Simulation summary

r2SCAN run on KIn6 (space group Pm-3m) finished: calculated band gap = 0.00 eV
WC run on ScAl6BAs8 (space group P3m1) finished: calculated smallest direct gap = 0.262 eV
vdW-DF3-opt2 run on Hf4GaO8 (space group F-43m), -1% biaxial strain in the (001) plane finished: density of states within about 0.4 eV of the Fermi level = 0.228 states/eV per atom
r²SCAN+rVV10 run on SrPdAl2 (space group P21/m) finished: density of states within about 0.4 eV of the Fermi level = 0.437 states/eV per atom
PBEsol run on KAlTe2 (space group P42/m), +1.5% biaxial strain in the (001) plane finished: calculated smallest direct gap = 2.272 eV
WC run on MoAg (space group R-3m) finished: density of states within about 0.2 eV of the Fermi level = 0.751 states/eV per atom, mean Fermi velocity = 5.949 10⁵ m/s
PBEsol run on SrCoAlO6 (space group P-31c), on the lattice of SrCoGaO6 (remark: doubtful: two programs disagree under PBEsol) finished: density of states within about 0.4 eV of the Fermi level = 1.146 states/eV per atom, spin polarisation near the Fermi level = -2.46 %, largest spin moment on one atom = 0.239 μB
HSE06 run on Co4RhNiAl6 (space group Imm2) finished: density of states within about 0.4 eV of the Fermi level = 0.271 states/eV per atom, spin polarisation near the Fermi level = 9.59 %, largest spin moment on one atom = 1.242 μB